DFT results

1. clean (110) surface of GaAs, surface As atom (bonded to 3 Ga, and to Ga of the adsorbate; 0.2 Å below the adsorbate-free surface's top heavy atom) beside intact adsorbed GaEt3, surface coverage 0.74 nm⁻²: HSE06 ΔSCF on r²SCAN+rVV10 geometries (remark: its lab check passed, but had no case like this; its calibration, in a metal, may not carry over; at best metastable, as a reacted form is lower) As 3d5/2 binding energy (referenced to the vacuum level of the adsorbate-free surface, calibrated to one measured line) 45.76 eV